We ran r²SCAN on Ba4Sr4Zn4TaW3O24 (#215) and found that its calculated bandgap energy is 0.00 eV.

When LiVO3·H2O (#11) is calculated with r²SCAN+rVV10, the shear modulus G is 32 GPa and the E-modulus is 82 GPa.